Computed values

Within PET-OMat-S (machine-learned potential), VMnF6 in R-3 is found to have an elastic modulus C44 of 11.46 GPa, a Poisson's ratio from the Hill-averaged bulk and shear moduli of 0.102, a polycrystalline longitudinal sound velocity of 3.029 km s⁻¹, a polycrystalline shear wave velocity of 2.016 km s⁻¹ and a ΘD (elastic) of 266.9 K.
MoW4C4 in I4/m was studied in PET-MAD-S 1.6 (machine-learned potential), where its elastic modulus C44 equals 151.8 GPa, its Poisson's ratio from the Hill-averaged bulk and shear moduli equals 0.288, its polycrystalline longitudinal sound velocity equals 6.252 km s⁻¹, its polycrystalline shear wave velocity equals 3.409 km s⁻¹ and its ΘD (elastic) equals 510.2 K.
Ag2InGaO4 in P-6m2 was studied in PET-MAD-S 1.6 (machine-learned potential), where its elastic modulus C44 equals 9.54 GPa and its Poisson's ratio from the Hill-averaged bulk and shear moduli equals 0.385.
Ta3C2 in P4/mbm was studied in PET-OMat-S (machine-learned potential), where its elastic modulus C44 equals 97.53 GPa, its highest Γ-point phonon frequency of the simulation cell equals 541.4 cm⁻¹, its Poisson's ratio from the Hill-averaged bulk and shear moduli equals 0.318, its polycrystalline longitudinal sound velocity equals 5.199 km s⁻¹, its polycrystalline shear wave velocity equals 2.688 km s⁻¹ and its ΘD (elastic) equals 388.6 K.
Ga5NAs4 in I-4m2 was studied in PET-MAD-S 1.6 (machine-learned potential), where its elastic modulus C44 equals 62.64 GPa, its Poisson's ratio from the Hill-averaged bulk and shear moduli equals 0.239, its Vickers hardness predicted by an empirical model equals 7.479 GPa, its polycrystalline longitudinal sound velocity equals 5.136 km s⁻¹, its polycrystalline shear wave velocity equals 3.006 km s⁻¹ and its ΘD (elastic) equals 365.2 K.
Within PET-MAD-S 1.6 (machine-learned potential), KFr2SbH2F4 in I4/mmm is found to have an elastic modulus C44 of 10.02 GPa, a Poisson's ratio from the Hill-averaged bulk and shear moduli of 0.249, a polycrystalline longitudinal sound velocity of 3.074 km s⁻¹, a polycrystalline shear wave velocity of 1.777 km s⁻¹ and a ΘD (elastic) of 209.4 K.
Within PET-OMAD-S (machine-learned potential), NaCsS in P-6m2 is found to have an elastic modulus C44 of 7.88 GPa, a Poisson's ratio from the Hill-averaged bulk and shear moduli of 0.293, a polycrystalline longitudinal sound velocity of 3.232 km s⁻¹, a polycrystalline shear wave velocity of 1.750 km s⁻¹ and a ΘD (elastic) of 184.6 K.
Within GGA-PBEsol, Hg5MgS3Se3 in P3m1 is found to have an elastic modulus C44 of 12.27 GPa, a Poisson's ratio from the Hill-averaged bulk and shear moduli of 0.377, a polycrystalline longitudinal sound velocity of 3.216 km s⁻¹, a polycrystalline shear wave velocity of 1.430 km s⁻¹ and a ΘD (elastic) of 160.9 K.
ScRbGeBr6 in P312 was studied in PET-OMat-S (machine-learned potential), where its elastic modulus C44 equals 4.35 GPa, its highest Γ-point phonon frequency of the simulation cell equals 240.5 cm⁻¹, its Poisson's ratio from the Hill-averaged bulk and shear moduli equals 0.328, its polycrystalline longitudinal sound velocity equals 2.316 km s⁻¹, its polycrystalline shear wave velocity equals 1.171 km s⁻¹ and its ΘD (elastic) equals 116.2 K.
Within PET-OMAD-S (machine-learned potential), ScInS2 in P63/mmc is found to have an elastic modulus C44 of 28.18 GPa, a Poisson's ratio from the Hill-averaged bulk and shear moduli of 0.256, a polycrystalline longitudinal sound velocity of 4.642 km s⁻¹, a polycrystalline shear wave velocity of 2.658 km s⁻¹ and a ΘD (elastic) of 316.4 K.
Within HSE, CuRuAl2 in Fm-3m is found to have an elastic modulus C44 of 112.7 GPa and a Poisson's ratio from the Hill-averaged bulk and shear moduli of 0.352.
Na4KI5 in R-3m was studied in PET-MAD-S 1.6 (machine-learned potential), where its elastic modulus C44 equals 12.35 GPa, its Poisson's ratio from the Hill-averaged bulk and shear moduli equals 0.252, its polycrystalline longitudinal sound velocity equals 2.887 km s⁻¹, its polycrystalline shear wave velocity equals 1.662 km s⁻¹ and its ΘD (elastic) equals 167.8 K.
GaAl4As3Sb2 in R3m was studied in PET-OMAD-S (machine-learned potential), where its elastic modulus C44 equals 29.63 GPa, its Poisson's ratio from the Hill-averaged bulk and shear moduli equals 0.268, its Vickers hardness predicted by an empirical model equals 4.878 GPa, its polycrystalline longitudinal sound velocity equals 4.888 km s⁻¹, its polycrystalline shear wave velocity equals 2.753 km s⁻¹ and its ΘD (elastic) equals 311.2 K.
Within PET-MAD-S 1.6 (machine-learned potential), TaPdGe in P63mc is found to have an elastic modulus C44 of 46.05 GPa, a Poisson's ratio from the Hill-averaged bulk and shear moduli of 0.393, a polycrystalline longitudinal sound velocity of 4.158 km s⁻¹, a polycrystalline shear wave velocity of 1.747 km s⁻¹ and a ΘD (elastic) of 233.6 K.
Bi2S2Se in R-3m was studied in PET-OMat-S+D3(BJ) (machine-learned potential), where its elastic modulus C44 equals 17.86 GPa and its Poisson's ratio from the Hill-averaged bulk and shear moduli equals 0.282.
Within vdW-DF, AgLaO in P4/nmm is found to have an elastic modulus C44 of 7.70 GPa, a Poisson's ratio from the Hill-averaged bulk and shear moduli of 0.335, a polycrystalline longitudinal sound velocity of 3.305 km s⁻¹, a polycrystalline shear wave velocity of 1.645 km s⁻¹ and a ΘD (elastic) of 194.0 K.
Within PET-OMat-S (machine-learned potential), Tl2HSI in P4mm is found to have an elastic modulus C44 of 2.14 GPa, a Poisson's ratio from the Hill-averaged bulk and shear moduli of 0.324, a polycrystalline longitudinal sound velocity of 1.578 km s⁻¹, a polycrystalline shear wave velocity of 0.805 km s⁻¹ and a ΘD (elastic) of 84.69 K.
Within PET-MAD-S 1.6 (machine-learned potential), GaAlSrGe2 in I-4m2 (remark: doubtful: it relaxed to a cell whose proportions differ from the given one's by over 8%) is found to have an elastic modulus C44 of 5.08 GPa, a Poisson's ratio from the Hill-averaged bulk and shear moduli of 0.388, a polycrystalline longitudinal sound velocity of 3.597 km s⁻¹, a polycrystalline shear wave velocity of 1.538 km s⁻¹ and a ΘD (elastic) of 183.9 K.
Ga5PSb4 in R3m was studied in PET-OMat-S (machine-learned potential), where its elastic modulus C44 equals 26.44 GPa, its Poisson's ratio from the Hill-averaged bulk and shear moduli equals 0.244, its Vickers hardness predicted by an empirical model equals 4.452 GPa, its polycrystalline longitudinal sound velocity equals 4.128 km s⁻¹, its polycrystalline shear wave velocity equals 2.401 km s⁻¹ and its ΘD (elastic) equals 260.8 K.
Within PET-OMat-S (machine-learned potential), Ru2TaZr in P4/mmm is found to have an elastic modulus C44 of 59.66 GPa, a Poisson's ratio from the Hill-averaged bulk and shear moduli of 0.371, a polycrystalline longitudinal sound velocity of 4.800 km s⁻¹, a polycrystalline shear wave velocity of 2.176 km s⁻¹ and a ΘD (elastic) of 285.4 K.
YRbK2I6 in R3 was studied in PET-MAD-S 1.6 (machine-learned potential), where its elastic modulus C44 equals 4.98 GPa, its Poisson's ratio from the Hill-averaged bulk and shear moduli equals 0.353, its polycrystalline longitudinal sound velocity equals 2.101 km s⁻¹, its polycrystalline shear wave velocity equals 1.001 km s⁻¹ and its ΘD (elastic) equals 91.38 K.
Within PET-OMat-S (machine-learned potential), GaZn2Ru in P63/mmc is found to have an elastic modulus C44 of 29.72 GPa, a Poisson's ratio from the Hill-averaged bulk and shear moduli of 0.362, a polycrystalline longitudinal sound velocity of 4.391 km s⁻¹, a polycrystalline shear wave velocity of 2.040 km s⁻¹ and a ΘD (elastic) of 273.0 K.
Al5N2P3 in R3m was studied in PET-MAD-S 1.6+D3(BJ) (machine-learned potential), where its elastic modulus C44 equals 56.29 GPa, its Poisson's ratio from the Hill-averaged bulk and shear moduli equals 0.270, its Vickers hardness predicted by an empirical model equals 9.115 GPa, its polycrystalline longitudinal sound velocity equals 8.458 km s⁻¹, its polycrystalline shear wave velocity equals 4.745 km s⁻¹ and its ΘD (elastic) equals 625.9 K.
Within PET-OMat-S (machine-learned potential), AlZrN2 in I41/amd is found to have an elastic modulus C44 of 122.7 GPa, a Poisson's ratio from the Hill-averaged bulk and shear moduli of 0.251, a polycrystalline longitudinal sound velocity of 8.649 km s⁻¹, a polycrystalline shear wave velocity of 4.988 km s⁻¹ and a ΘD (elastic) of 750.4 K.
Within PET-OMat-S (machine-learned potential), K2Ba2AsP in P-4m2 is found to have an elastic modulus C44 of 6.64 GPa, a Poisson's ratio from the Hill-averaged bulk and shear moduli of 0.320, a polycrystalline longitudinal sound velocity of 3.338 km s⁻¹, a polycrystalline shear wave velocity of 1.719 km s⁻¹ and a ΘD (elastic) of 168.7 K.
In5AgY in P4/mmm was studied in PET-OMAD-S (machine-learned potential), where its elastic modulus C44 equals 15.36 GPa, its Poisson's ratio from the Hill-averaged bulk and shear moduli equals 0.376, its polycrystalline longitudinal sound velocity equals 3.198 km s⁻¹, its polycrystalline shear wave velocity equals 1.425 km s⁻¹ and its ΘD (elastic) equals 166.3 K.
GaTlLi2Te4 in I-4 was studied in PET-OMAD-S+D3(BJ) (machine-learned potential), where its elastic modulus C44 equals 14.63 GPa, its Poisson's ratio from the Hill-averaged bulk and shear moduli equals 0.345, its polycrystalline longitudinal sound velocity equals 2.833 km s⁻¹, its polycrystalline shear wave velocity equals 1.377 km s⁻¹ and its ΘD (elastic) equals 148.8 K.
CuSiAsS in R3m was studied in SevenNet-0 (machine-learned potential), where its elastic modulus C44 equals 20.92 GPa, its Poisson's ratio from the Hill-averaged bulk and shear moduli equals 0.350, its polycrystalline longitudinal sound velocity equals 4.857 km s⁻¹, its polycrystalline shear wave velocity equals 2.334 km s⁻¹ and its ΘD (elastic) equals 290.2 K.
Ga2AuAgSe4 in I-4 was studied in PET-OMat-S (machine-learned potential), where its elastic modulus C44 equals 11.45 GPa, its Poisson's ratio from the Hill-averaged bulk and shear moduli equals 0.381, its polycrystalline longitudinal sound velocity equals 3.439 km s⁻¹, its polycrystalline shear wave velocity equals 1.509 km s⁻¹ and its ΘD (elastic) equals 171.9 K.
Within PET-OMat-S (machine-learned potential), TlNaSe2 in R-3m is found to have an elastic modulus C44 of 16.03 GPa, a Poisson's ratio from the Hill-averaged bulk and shear moduli of 0.342, a polycrystalline longitudinal sound velocity of 2.790 km s⁻¹, a polycrystalline shear wave velocity of 1.366 km s⁻¹ and a ΘD (elastic) of 153.4 K.
Within PET-OMAD-S (machine-learned potential), PdZr2N in R3m is found to have an elastic modulus C44 of 45.14 GPa, a Poisson's ratio from the Hill-averaged bulk and shear moduli of 0.348, a polycrystalline longitudinal sound velocity of 5.306 km s⁻¹, a polycrystalline shear wave velocity of 2.562 km s⁻¹ and a ΘD (elastic) of 345.9 K.
Within PET-OMAD-S (machine-learned potential), CaCd2Sb2 in P-3m1 is found to have an elastic modulus C44 of 12.03 GPa, a Poisson's ratio from the Hill-averaged bulk and shear moduli of 0.316, a polycrystalline longitudinal sound velocity of 3.348 km s⁻¹, a polycrystalline shear wave velocity of 1.735 km s⁻¹ and a ΘD (elastic) of 190.8 K.